Simulation summary

compound; case; theory; remark; result
amorphous indium zinc oxide with an atomic In:Zn ratio of 1:3; "Zn atom (bonded to 4 O; 2.50 Å from the defect) at interstitial H (charge -1; as a hydroxyl; nearest metals Zn at 2.2 Å, Zn at 2.4 Å, Zn at 2.5 Å, Zn at 2.5 Å and Zn at 2.6 Å)"; LAK on r²SCAN geometries; "such values missed their lab check; a learned potential made the glass; it may ionize in a larger cell; metals trap two of the electrons, and in HSE06 such forms are almost never as stable as charge +1; the sign means little, as η is near 1"; ⁶⁷Zn quadrupole coupling C_Q (eQV_zz/h) 18.0 MHz
amorphous gallium zinc oxide with an atomic Ga:Zn ratio of 1:5; "Zn atom (bonded to 4 O; 2.84 Å from the defect) at an O vacancy holding one H (charge +1; as H on metal; the missing O was bonded to 1 Ga and 2 Zn; nearest metals Zn at 1.7 Å, Zn at 1.9 Å, Ga at 2.4 Å, Zn at 2.8 Å and Zn at 2.8 Å)"; LAK on r²SCAN geometries; "such values missed their lab check; a learned potential made the glass"; ⁶⁷Zn quadrupole coupling C_Q (eQV_zz/h) 20.9 MHz
amorphous indium zinc oxide with an atomic In:Zn ratio of 1:2; "Zn atom (bonded to 5 O; 2.45 Å from the defect) at interstitial H (charge -1; as a hydroxyl; nearest metals Zn at 2.4 Å, Zn at 2.5 Å, Zn at 2.5 Å, Zn at 2.5 Å and In at 3.1 Å)"; r2SCAN; "such values missed their lab check; a learned potential made the glass; it may ionize in a larger cell; metals trap two of the electrons, and in HSE06 such forms are almost never as stable as charge +1; includes a lasting rearrangement of the glass"; "⁶⁷Zn quadrupole coupling C_Q (eQV_zz/h) 17.4 MHz; electric field gradient asymmetry parameter 0.68"
amorphous gallium zinc oxide with an atomic Ga:Zn ratio of 5:1; Zn atom (bonded to 4 O at 1.92 to 2.30 Å), sample 5, generated by quenching, no defect introduced; r2SCAN; "such values missed their lab check; a learned potential made the glass; the sign means little, as η is near 1"; "⁶⁷Zn quadrupole coupling C_Q (eQV_zz/h) -26.0 MHz; electric field gradient asymmetry parameter 1"
amorphous indium zinc oxide with an atomic In:Zn ratio of 1:5; "Zn atom (bonded to 4 O; 3.06 Å from the defect) at an O vacancy (charge +2; the missing O was bonded to 4 Zn; nearest metals Zn at 2.1 Å, Zn at 2.4 Å, Zn at 2.5 Å, Zn at 3.1 Å and Zn at 3.2 Å)"; LAK on r²SCAN geometries; "such values missed their lab check; a learned potential made the glass; includes a lasting rearrangement of the glass"; ⁶⁷Zn quadrupole coupling C_Q (eQV_zz/h) 24.5 MHz
non-crystalline In–Ga–Zn oxide with [In]:[Ga]:[Zn] = 3:1:1; "Zn atom (bonded to 4 O; 2.40 Å from the defect) at interstitial H (charge +1; as a hydroxyl; nearest metals Zn at 2.4 Å, In at 2.6 Å, In at 2.7 Å, In at 2.8 Å and In at 3.4 Å)"; HSE06 on r²SCAN geometries; "such values missed their lab check; a learned potential made the glass; the sign means little, as η is near 1"; ⁶⁷Zn quadrupole coupling C_Q (eQV_zz/h) -13.7 MHz
non-crystalline In–Ga–Zn oxide with [In]:[Ga]:[Zn] = 1:2:1; "Zn atom (bonded to 4 O; 3.84 Å from the defect) at an O vacancy holding one H (charge +1; as H on metal; the missing O was bonded to 1 In and 2 Ga; nearest metals Ga at 1.6 Å, Ga at 2.8 Å, In at 2.8 Å, In at 2.9 Å and Zn at 3.2 Å)"; LAK on r²SCAN geometries; "such values missed their lab check; a learned potential made the glass; the sign means little, as η is near 1"; ⁶⁷Zn quadrupole coupling C_Q (eQV_zz/h) -14.8 MHz
non-crystalline In–Ga–Zn oxide with [In]:[Ga]:[Zn] = 4:1:1; "Zn atom (bonded to 4 O; 3.50 Å from the defect) at an O vacancy holding two H (charge +2; as one H on metal and a hydroxyl; the missing O was bonded to 3 In; nearest metals In at 2.1 Å, In at 2.1 Å, In at 2.2 Å, In at 3.0 Å and In at 3.5 Å)"; LAK on r²SCAN geometries; "such values missed their lab check; a learned potential made the glass; the structure isn't a minimum in HSE06"; ⁶⁷Zn quadrupole coupling C_Q (eQV_zz/h) -24.1 MHz
non-crystalline In–Ga–Zn oxide with [In]:[Ga]:[Zn] = 1:3:6; "Zn atom (neighbours O at 1.93, 2.01 and 2.04 Å; H at 1.64 Å; nearest metal Zn at 2.92 Å; 1.64 Å from the defect) at an O vacancy holding two H (charge +2; as one H on metal and a hydroxyl; the missing O was bonded to 4 Zn; nearest metals Zn at 1.8 Å, Zn at 2.1 Å, Zn at 2.7 Å, Zn at 2.9 Å and Ga at 3.5 Å)"; r2SCAN; "such values missed their lab check; a learned potential made the glass"; "⁶⁷Zn quadrupole coupling C_Q (eQV_zz/h) -15.6 MHz; electric field gradient asymmetry parameter 0.38"
amorphous indium zinc oxide with an atomic In:Zn ratio of 1:1; "Zn atom (bonded to 4 O; 3.71 Å from the defect) at an O vacancy holding two H (charge +2; as one H on metal and a hydroxyl; the missing O was bonded to 3 In; nearest metals In at 1.9 Å, In at 2.3 Å, In at 2.7 Å, Zn at 3.3 Å and Zn at 3.4 Å)"; HSE06 on r²SCAN geometries; "such values missed their lab check; a learned potential made the glass; includes a lasting rearrangement of the glass"; ⁶⁷Zn quadrupole coupling C_Q (eQV_zz/h) 40.7 MHz
non-crystalline In–Ga–Zn oxide with [In]:[Ga]:[Zn] = 2:1:2; "Zn atom (bonded to 4 O; 2.31 Å from the defect) at an O vacancy holding one H (charge -1; as H on metal; the missing O was bonded to 2 In and 1 Ga; nearest metals Ga at 1.6 Å, In at 1.6 Å, In at 2.8 Å, Ga at 3.2 Å and Zn at 3.5 Å)"; HSE06 on r²SCAN geometries; "such values missed their lab check; a learned potential made the glass; it may ionize in a larger cell; metals trap two of the electrons, and in HSE06 such forms are almost never as stable as charge +1"; ⁶⁷Zn quadrupole coupling C_Q (eQV_zz/h) -12.9 MHz
non-crystalline In–Ga–Zn oxide with [In]:[Ga]:[Zn] = 5:1:3; "Zn atom (bonded to 5 O; 3.18 Å from the defect) at interstitial H (charge -1; as H on metal; nearest metals In at 1.8 Å, In at 1.9 Å, Zn at 2.8 Å, Ga at 2.9 Å and Zn at 3.2 Å)"; LAK on r²SCAN geometries; "such values missed their lab check; a learned potential made the glass; usually not the lowest form at this charge"; ⁶⁷Zn quadrupole coupling C_Q (eQV_zz/h) -16.4 MHz